Simulation summary

| crystal | symmetry | system | experiment | method | remark | result |
|---|---|---|---|---|---|---|
| RhCu2In | P4/mmm | - | - | optPBE-vdW | - | DOS within ~0.4 eV of EF 0.281 states/eV per atom |
| PdSe3Sn | P21/m, No. 11 | free-standing 2D crystal, layer count 2 | - | r2SCAN+D3(BJ)-ATM | - | electron work function 5.2 eV |
| KTlTe2 | I4/mcm | - | - | r²SCAN | doubtful: the gap is so narrow that the bands may be inverted | harmonic average of the effective mass of holes over crystal directions 0.637 m0 |
| F6TaTl | R-3, No. 148 | neutral vacancy on the Tl sublattice, 32-atom supercell | - | HSE | doubtful: the run may have ended in a false, metastable or unconverged electronic or spin state | theoretical maximum gap around the Fermi energy 3.663 eV; net spin magnetisation per cell 0.994 Bohr magnetons; largest local magnetic moment (spin contribution) 0.213 Bohr magnetons |
| karrooite (magnesium dititanate) | Cmcm, No. 63 | Sb substitutional on Ti, sublattice concentration 1/12 | undoped MgTi2O5 (Cmcm): band gap 3.6 eV (298 K) | HSE | doubtful: a hybrid seldom loses a moment, so this one has probably kept a false state from its start | theoretical maximum gap around the Fermi energy 4.471 eV; theoretical gap between the highest occupied and lowest unoccupied levels 0.000 eV; net spin magnetisation per cell 0.000 Bohr magnetons; largest local magnetic moment (spin contribution) 0.001 Bohr magnetons |
| C2N2NiS2 | C2/m, No. 12 | neutral vacancy on the N sublattice, 42-atom supercell | - | rVV10 | - | net spin magnetisation per cell 9 Bohr magnetons; largest local magnetic moment (spin contribution) 1.332 Bohr magnetons |
| Pu2Pt2In | P4/mbm | Cd substituting for In, 1 in 6 | - | MS-PBEl | not the ground state | DOS within ~0.4 eV of EF 2.620 states/eV per atom; spin polarization around the Fermi energy 79.37 %; net spin magnetisation per cell 62.39 Bohr magnetons; largest local magnetic moment (spin contribution) 5.071 Bohr magnetons |
| AuIr2Zn3 | P4/mmm, No. 123 | In substitutional on Zn (next to 4 Au, 4 Ir and 6 Zn), sublattice concentration 1/12 | - | PET-OMat-S (machine-learned potential) | - | substitutional energy 0.5 eV |